Simulation summary

## *CH₃OH → *CH₂OH + *H on Mo(110) predosed with oxygen to 10.7 atoms nm⁻², cell cross-section 1.12 nm^2
r2SCAN+rVV10//rev-vdW-DF2 results
remark: the same calculation in rev-vdW-DF2 missed its lab check on clean surfaces' barriers; the layer rearranges into a lower form than its reference; the layer has a lower arrangement that the search missed
Ea,rev (from separately adsorbed products): 1.08 eV

## aqueous cleavage of the B-O bond of BF2-OSi(OH)3 (a cluster model of borosilicate glass) by HO2⁻ (keeping its O-O bond), associative pathway, 3 additional explicit waters, etchant concentration 1 mol/L
r2SCAN-D4/SMD//B3LYP-D4 results
remark: this method missed its lab check; no saddle was found, so a constrained structure stands in for it
G(TS1) − ΣG(isolated reactants) at 25 °C (B–O bond formation and 2 H transfers): -18.2 kJ mol⁻¹
TS3 free energy vs. free reactants (B-O bond rupture, 25 °C): -10.1 kJ mol⁻¹

## hydroxylated monoclinic ZrO₂ (1̄11) facet with 4.5 μ-OH groups per nm², C atom (in C12H29N3Ta; bonded to 3 H and C; one of 7 alike) of the adsorbed product of the step O-H* + Ta(NtBu)(NEt2)3 → O-Ta(NtBu)(NEt2)2* + HNEt2, coverage 0.75 × 10¹⁴ cm⁻²
PBEsol ΔSCF on r2SCAN+rVV10 geometries results
remark: its lab check passed, but had no case like this; the product may have lower forms
C 1s core-level binding energy (CLBE, from the surface's pre-adsorption vacuum level, aligned to one measured peak): 289.28 eV

## bare Si(001)-2×1, gain peak (mostly the scissor of BH2 bonded to Si and Sn) in the infrared difference spectrum (after less before, reacting groups only, field normal to the surface, 20 cm-1 line width) of the step BH3(g) → BH2* + H* (at the two atoms of one dimer (bare Si and bare Sn)), supercell cross-section 2.4 nm²
r2SCAN+rVV10 results
remark: not checked against measurements; the product may have lower forms
IR intensity increase ΔI per cell, as one line of the same peak height: 10 km/mol

## hydroxylated (101) surface of α-cristobalite SiO₂ with 4.9 single silanol groups nm⁻², etch step (*O)SiF3 + HF(g) + H2O(g) → *OH + H2O(g) + SiF4(g) (HF breaking the last Si-O back bond, with H2O as the proton's relay; once the site has reacted with 2 HF), 1.63 nm^2 surface supercell
transition-state theory on ωB97M-V//r2SCAN+rVV10 with a CCSD(T) cluster correction results
remark: r2SCAN+rVV10 missed its lab check on barriers; the products lie above the transition state; this method's largest rise lies between other states
log10 kf (s⁻¹) at 25 °C, from an intermediate over the barrier: -0.8
log10 kf (s⁻¹) at 250 °C, from an intermediate over the barrier: 5.0
log10 kf (s⁻¹) at 600 °C, from an intermediate over the barrier: 8.1

## HCOOH adsorbed on CH₂CHCHCH₂-precovered Ru(0001) with 2.0 CH₂CHCHCH₂ per nm², cell cross-section 1.02 nm^2
rev-vdW-DF2 results
nearest surface Ru distance from adsorbate O: 2.21 Å
max. O-C bond length (adsorbate): 1.31 Å
C–H bond length in the adsorbate: 1.10 Å
O–H bond length in the adsorbate: 1.05 Å

## InGaZnO₄ (P2/m), N_{O}–W_{In} complex, Ga and Zn ordered in rows, charge +1, spin 1/2, on the In site with 6 O at a mean 2.19 Å and the O site with 1 Ga and 3 In at a mean 2.15 Å, about Cs symmetry, nucleus: O with 1 Ga at 1.96 Å and 3 In at 2.18 to 2.22 Å, 4.09 Å from the atom with the most spin, mean of 2 alike
PBEsol on HSE06 geometries results
remark: sensitive to the k-mesh
Fermi contact hyperfine coupling a_iso of ¹⁷O: -18.2 MHz
A_dip(¹⁷O) (A∥ = A_iso + 2A_dip): -1.63 MHz
¹⁷O quadrupole coupling constant: -1.51 MHz
spin density integrated over the atom's Voronoi cell: 0.013 electrons

## (110) face of GaAs with no preadsorbed species, etch step *AsH2 + *AsH → *As + AsH3(g) (AsH3 forming from AsH2 and a neighbouring AsH; once the site has reacted with 3 HCl), supercell cross-section 1.35 nm²
r2SCAN+rVV10 results
remark: its k-points omit Γ, so the gap may be too wide; the initial surface may have a lower form
calculated energy gap Eg of the thin slab with its surface states prior to the reaction: 1.70 eV

## In_Al near the a-Al₂O₃/a-InGa₃Zn₂O₈ interface, 2.3 Å deep in the a-Al₂O₃ layer measured from interface 2, bonded to 4 O
HSE06 hybrid DFT results
remark: one site in one model; a metastable level; this method missed its lab check
+1/0 CTL referenced to the VBM of amorphous InGa₃Zn₂O₈: 1.11 eV
E_CBM(a-InGa₃Zn₂O₈) − ε(+1/0): 1.75 eV
+1/0 CTL referenced to the VBM of amorphous Al₂O₃: 0.78 eV
E_CBM(a-Al₂O₃) − ε(+1/0): 4.66 eV

## the second transition state in the aqueous cleavage of the Si-O bond of SiF3-OSiH3 (a cluster model of SiO2) by water, 1 further explicit water, in pure water, associative path; at this point: 2 H transfers
ωB97M-V/SMD//B3LYP-D4 results
Si–O(leaving group) Wiberg bond index: 0.57
IAO-derived charge of the silicon center: 2.02 e
IAO partial charge of the leaving oxygen atom: -1.03 e

## O_i point defect near the interface of a-Al₂O₃ on a-InGaZnO₄, amorphous InGaZnO₄ layer, 4.4 Å away from interface 1, bonded to 2 oxygen when the charge is +2, and to 2 gallium and 1 zinc when it is -2
HSE06 hybrid DFT results
remark: one site in one model; a metastable level; the glass itself may hold the carrier; the defect moves or rebonds away from this site; its depth differs with its charge; this method missed its lab check; includes rebonding
Franck–Condon (vertical) transition level from charge +1 to 0, above Ev of a-InGaZnO₄: 2.82 eV
structural relaxation energy after vertical charging, q = +1 to q = 0: 2.05 eV
mass-weighted distortion ΔQ (+1/0): 17.4 amu^½ Å

## gas-phase dissociative ionization e⁻ + Ti(tBu)(OMe)3 → Ti(tBu)(OMe)2⁺ + OCH3 + 2 e⁻
r2SCAN-D4//ωB97X-D3(BJ) results
remark: not checked against measurements
thermodynamic threshold energy at 0 K: 10.24 eV

## bilayer of boron phosphide on WSSe (S-W-Se from the bottom) midway between AbA Ba and AbA Cb stacking, site order bottom to top, uppercase = anion, coherently strained layers
rev-vdW-DF2 in Quantum ESPRESSO on VASP's geometries results
remark: not checked against measurements; sensitive to the choice of valence shells
stacking energy relative to AbA Ba: -3.60 meV per unit cell

## a layer of atomic H on the Ni-terminated δ-Ni2Si(100) surface, axes b < a < c, 9.6 H atoms/nm²
r2SCAN+rVV10 on rescaled rev-vdW-DF2 geometries results
remark: the same calculation in rev-vdW-DF2 missed its lab check on pure metals; the clean slab may be magnetic; metastable, as a structure with two adatoms bonded lies lower
average adsorption energy per hydrogen atom relative to ½ H₂(g), exothermic adsorption negative: -0.34 eV

## amorphous In-Zn oxide (In:Zn = 5:1), In atom (with a share of the trapped electrons; neighbours O at 2.04, 2.13, 2.16 and 2.38 Å; nearest metal In at 2.83 Å; 2.45 Å from the defect) at interstitial H (charge -1; as a hydroxyl; nearest metals In at 2.4 Å, Zn at 2.5 Å, In at 2.7 Å, In at 2.9 Å and In at 2.9 Å)
LAK ΔSCF on r2SCAN geometries results
remark: not checked against measurements; a learned potential made the glass; it may ionize in a larger cell; metals trap two of the electrons, and in HSE06 such forms are almost never as stable as charge +1; without the cell's charged background, about 0.2 eV higher per unit of positive charge
In 3d chemical shift in binding energy, referenced to the average of all In sites in the defect-free film: -0.55 eV

## the reaction SiI2CH2CHCH2* → SiICH2CHCH2* + I* on Co/Si-terminated CoSi2(110)
harmonic transition-state theory on RPBE//rev-vdW-DF2 results
remark: the surface itself rearranges
lg(k_rev/s⁻¹) at 300 °C, site-normalised, unit coverages: 10.3

## second transition state in the aqueous cleavage of the Ti-N bond of Ti(OH)3-NH2 (a cluster model of the oxidised surface of a nitride of Ti) by H2O2 (keeping its O-O bond), 3 further explicit waters, etchant at 1 mol/L, a path on which the metal first binds the new group; at this point: 2 H transfers
ωB97M-V/SMD//B3LYP-D4 results
Ti–N(leaving group) Wiberg bond index: 0.38
IAO-derived charge of the titanium center: 1.38 e
IAO partial charge of the leaving nitrogen atom: -0.79 e

## reaction Rh(EtCp)(cod)* → Rh(cyclo[C(CHCH3)CHCHCHCH])(cod)* + H* on Rh(100), cod: 1,5-cyclooctadiene
rev-vdW-DF2 results
remark: this method missed its lab check
transition-state energy referenced to the vapour-phase reactant: -1.73 eV

## bare α-Al2O3(0001), C atom (bonded to O and Co, and to O of the surface) of intact adsorbed dicobalt hexacarbonyl tert-butylacetylene, coverage 0.73 per nm²
r2SCAN+rVV10 results
remark: a bond of the surface opens
C-O bond distance: 1.24 Å
C-Co bond distance: 1.96 Å
distance from adsorbate C to the bonded surface O atom: 1.36 Å
Δz above the uppermost heavy atom of the adsorbate-free surface: 1.6 Å

## bare In0.5Ga0.5As(110), O atom (bonded to H and C; donating an H bond to O) of intact adsorbed hexafluoroacetylacetone (enol), coverage 0.69 per nm²
HSE06 ΔSCF on r2SCAN+rVV10 geometries results
remark: not checked against measurements; the alloy is an ordered stand-in
ΔBE of O 1s with respect to O bonded to H and C in isolated gas-phase hexafluoroacetylacetone: -3.14 eV

## amorphous ternary oxide containing indium and zinc in a mole ratio of 1 to 5, Zn atom (bonded to 4 O; 2.79 Å from the defect) at an O vacancy holding two H (charge +2; as one H on metal and a hydroxyl; the missing O was bonded to 4 Zn; nearest metals Zn at 1.7 Å, Zn at 2.0 Å, Zn at 2.2 Å, Zn at 2.6 Å and In at 3.1 Å)
LAK on r2SCAN geometries results
remark: such values missed their lab check; a learned potential made the glass; includes a lasting rearrangement of the glass
nuclear quadrupole coupling constant C_Q of ⁶⁷Zn: 18.4 MHz

## 4H-SiC (P6₃mc), As_{Si}–Cl_{C} complex, at the h site of Si and the k site of C, spin moment 1 μB in charge state +3 and 0 μB in charge state +2
DD-r2SCAN results
remark: the pair isn't bound at some charges
total mass-weighted distortion ΔQ (+3/+2): 2.11 amu^½ Å
largest atomic displacement between the +3 and +2 charge states: 0.23 Å

## wurtzite AlN, point defect Mo_{Al}, charge +1, spin 1, about C3v symmetry, nucleus: Al with 4 N at 1.89 to 1.91 Å, 3.22 Å from the atom with the most spin, mean of 3 alike
HSE06 hybrid DFT results
remark: the isotropic part lacks core polarization
a_iso(²⁷Al): 7.74 MHz
b(²⁷Al) = (A∥ − A_iso)/2: 0.96 MHz

## amorphous 1:4:1 indium-gallium-zinc oxide, O atom (bonded to 1 In and 2 Ga; 3.86 Å from the defect) at an O vacancy (charge +2; the missing O was bonded to 3 Ga; nearest metals Ga at 2.4 Å, Ga at 2.8 Å, Ga at 2.9 Å, Ga at 3.2 Å and Ga at 3.3 Å)
r2SCAN meta-GGA results
remark: not checked against measurements; a learned potential made the glass; includes a lasting rearrangement of the glass; without the cell's charged background, about 0.2 eV higher per unit of positive charge; with the core hole its sign may differ
initial-state ΔBE(O 1s) vs. the O mean in the defect-free film: -0.19 eV
initial-state O 1s core-level binding energy shift relative to the same atom in the defect-free structure: 0.06 eV